Simulation summary

[r²SCAN] bismuth iridate pyrochlore, under uniaxial strain of +1.6% in the [111] direction, other dimensions fixed: mean nearest-neighbour distance = 2.086 Å, minimum distance from Ir to its nearest neighbors = 2.019 Å, distance from Ir to its farthest first-shell neighbor = 2.038 Å
[r²SCAN+D3(BJ)] Hf3Te2Se (#12), cell parameters taken from Ti3Te2Se: mean nearest-neighbour distance = 2.720 Å, Hf-site bond length averaged over the 9 nearest neighbours = 2.931 Å
[r²SCAN] Ca4Ga3Ge (#25), cell parameters taken from Sr4Ga3Ge: mean nearest-neighbour distance = 2.984 Å, Ca-site bond length averaged over the 7 nearest neighbours = 3.369 Å
[GGA-PBEsol] NbCo6Cu5 (#65), cell parameters taken from NbCo6Al5: mean nearest-neighbour distance = 2.450 Å, average first-shell bond length around the Cu site = 2.567 Å